N₂H₄ adsorbed on the (101̄5) surface of Ru precovered with 1.2 chd per nm², 1.69 nm² cell, chd: 1,3-cyclohexadiene by optB88-vdW//rev-vdW-DF2 (remark: the same calculation in rev-vdW-DF2 missed its lab check on clean surfaces; the clean surface's cell may differ in width) → adsorption energy penalty vs. the clean surface (positive = weaker binding) 0.40 eV
Si₂Cl₆* on Ni/Si-terminated NiSi(111) with 1.9 EtCp/nm², lateral cell area: 1.54 nm² by r²SCAN+rVV10//rev-vdW-DF2 (remark: the same calculation in rev-vdW-DF2 missed its lab check on clean surfaces; the clean surface's cell may differ in width) → adsorption energy penalty vs. the clean surface (positive = weaker binding) -0.04 eV
N(CH₃)₂-precovered (3.6 nm⁻²), Al-terminated Al₃Ti(110) with adsorbed AlH(CH₃)₂, lateral cell area: 1.4 nm² by RPBE//rev-vdW-DF2 (remark: the same calculation in rev-vdW-DF2 missed its lab check on clean surfaces; the layer rearranges into a higher form than its reference, and a lower one may exist; an adsorbed state may be short-lived; it may split as it lands; it binds differently on the clean surface) → adsorption energy penalty vs. the clean surface (positive = weaker binding) 0.82 eV
SiH₃Cl on TaSi₂(101̄2) with Si termination and an Br precoverage of 7.9 per nm², lateral cell area: 1.53 nm² by optB88-vdW//rev-vdW-DF2 (remark: the same calculation in rev-vdW-DF2 missed its lab check on clean surfaces; the surface itself rearranges; an adsorbed state may be short-lived; it may split as it lands; the layer has a lower arrangement that the search missed; may include a further rebuilding of the surface; it binds differently on the clean surface) → adsorption energy penalty vs. the clean surface (positive = weaker binding) 0.46 eV
NH₂NH adsorbate on the Rh(211) slab with a pre-existing adlayer of 1.7 Cp rings/nm², lateral cell area: 1.78 nm² by r²SCAN+rVV10//rev-vdW-DF2 (remark: the same calculation in rev-vdW-DF2 missed its lab check on clean surfaces; the search may have missed a lower arrangement of the layer; the clean surface was searched harder than the layer; the slab's lower magnetic state isn't used; the clean surface's cell may differ in width) → adsorption energy penalty vs. the clean surface (positive = weaker binding) 0.29 eV
NiCp adsorbed on Si-terminated NiSi2(111) precovered with 15.6 Ni per nm², lateral cell area: 1.15 nm² by r²SCAN+rVV10//rev-vdW-DF2 (remark: the same calculation in rev-vdW-DF2 missed its lab check on clean surfaces; it binds differently on the clean surface) → adsorption energy penalty vs. the clean surface (positive = weaker binding) 0.01 eV
CH₃-precovered (5.6 nm⁻²), Al-terminated RuAl(100) with adsorbed Ru(CO)₄, lateral cell area: 1.07 nm² by RPBE//rev-vdW-DF2 (remark: the same calculation in rev-vdW-DF2 missed its lab check on clean surfaces; the layer rearranges into a higher form than its reference, and a lower one may exist; it may split as it lands) → adsorption energy penalty vs. the clean surface (positive = weaker binding) 2.54 eV
Si₂Cl₆ on C₆H₆-covered C54 TiSi₂(111) (Si-terminated, initially 1.7 C₆H₆/nm²), lateral cell area: 1.82 nm² by RPBE//rev-vdW-DF2 (remark: the same calculation in rev-vdW-DF2 missed its lab check on clean surfaces; the clean surface's cell may differ in width) → adsorption energy penalty vs. the clean surface (positive = weaker binding) 0.08 eV